Ca2LaSbO6 [P21/c], (001) surface, 16.5 Å film
functional: hybrid DFT (HSE06)
remark: doubtful: the cells may differ in a second way, such as a distortion that only some of them made, so their differences needn't come from the stated change
surface energy: 1.29 J/m2

Mg3VRh4 [R-3m], (10-10) surface, 6.2 Å film
functional: DFT (r2SCAN)
surface energy: 2.04 J/m2